{"formula": "ordered In₀.₁Al₀.₉Sb", "sg": "P1", "case": "Mg on the Al site (site 9 of 9), 1 in 18", "xc": "rVV10", "remark": "doubtful: it includes the strain energy of another functional's geometry", "substitution energy [eV]": 0.24}
{"formula": "Mg₅ZnGa₆", "sg": "Immm", "case": "In on the Mg site (site 1 of 3), 1 in 15", "xc": "HSE06", "substitution energy [eV]": 0.44}
{"formula": "delta′-Ti2N", "sg": "I41/amd", "case": "Mo substituting for Ti, 1 in 20", "xc": "PBEsol", "substitution energy [eV]": 1.33}
{"formula": "SrCu₄Sn", "sg": "F4̄3m", "case": "Ag on the Cu site, 1 in 16", "xc": "HSE06", "remark": "doubtful: it includes the strain energy of another functional's geometry", "substitution energy [eV]": 0.00}
{"formula": "OsClBr₃", "sg": "Cc", "case": "Fe on the Os site, 1 in 6", "xc": "rVV10", "substitution energy [eV]": -1.36}
{"formula": "Pb₄S₂SeTe", "sg": "R3̄m", "case": "Bi on the Pb site (next to 3 S and 3 Se), 1 in 16", "xc": "rVV10", "remark": "doubtful: it includes the strain energy of another functional's geometry", "substitution energy [eV]": 0.98}
{"formula": "PbB₂Se₄", "sg": "I422", "case": "Bi on the Se site, 1 in 16", "xc": "SevenNet-0 (machine-learned potential)", "substitution energy [eV]": 1.63}
{"formula": "Pd3In7", "sg": "Im-3m", "case": "Ta substituting for In (7-fold site), 1 in 28", "xc": "rev-vdW-DF2", "remark": "doubtful: it includes the strain energy of another functional's geometry", "substitution energy [eV]": 2.26}
{"formula": "NbMo₂ReS₈", "sg": "Pmm2", "case": "N on the S site (next to 1 Mo and 2 Nb), 1 in 16", "xc": "optB88-vdW", "remark": "doubtful: it includes the strain energy of another functional's geometry", "substitution energy [eV]": 1.38}
{"formula": "CdZn3SeTe3", "sg": "R3m", "case": "Bi substituting for Te (site 3 of 3), 1 in 12", "xc": "SevenNet-0 (machine-learned potential)", "substitution energy [eV]": 1.17}
{"formula": "MgPb₇Se₈", "sg": "P1̄", "case": "Sn on the Pb site (site 3 of 4), 1 in 14", "xc": "r²SCAN", "substitution energy [eV]": 0.55}
{"formula": "In₂Ga₂BAs₅", "sg": "Cm", "case": "N on the As site (site 2 of 5), 1 in 15", "xc": "PBEsol", "substitution energy [eV]": 0.49}